Ni2Co4Al3 in P-3m1 | DFT-HSE06 | magnetic moment 0.81 μB per atom
BaMgAg in P4/nmm, No. 129 | DFT-PBEsol (remark: without LO-TO splitting) | top zone-centre optical mode 212 cm-1